When Au_Ag (site 1 of 7) in NiAg11Sn4 intermetallic in No. 25 (1-in-22 replacement) is calculated with rev-vdW-DF2, the density of states within about 0.4 eV of the Fermi level is 0.327 states/eV per atom. We ran DFT-r2SCAN on Va_W^{0} (next to 2 Mo and 6 W) in W8Mo intermetallic in No. 139 (27 atoms per supercell) and found that its density of states within about 0.4 eV of the Fermi level is 0.518 states/eV per atom. When the (11-20) surface of RbIrTe2 (rubidium iridium telluride) in No. 166 (film thickness 8.2 Å) is calculated with DFT-HSE06, the calculated smallest direct gap is 0.995 eV. When Mn_Co (site 1 of 3) in Ru2RhCo3Al6 intermetallic in No. 1 (1-in-9 replacement) is calculated with DFT-r2SCAN (remark: doubtful: the cells may be in different spin or electronic states, so their differences needn't come from the stated change), the change in volume per atom is 1.623 %.